DFT results

non-crystalline InGaZnO4 formed by cooling at 3 kelvin per picosecond, Ga atom (bonded to 5 O at 1.80 to 2.19 Å), pristine structure from quench run 7 | r²SCAN with semicore states (remark: such values missed their lab check; a learned potential made the glass) | ⁷¹Ga quadrupole coupling C_Q (eQV_zz/h) 20.8 MHz